formula & case & theory & remark & ΔE of reaction with adsorbates at infinite separation [eV] \\
\hline
BHF* dissociation to BF* + H* at the (110) surface of molybdenum & - & optB88-vdW//rev-vdW-DF2 & not checked against measurements & -0.25 \\
reaction CH3C(CH3)CHC(CH3)CH3* → Hdmpd* + H* on Ru(10-15) & Hdmpd: 2,4-dimethyl-1,3-pentadiene & r2SCAN+rVV10//rev-vdW-DF2 & not checked against measurements & -0.77 \\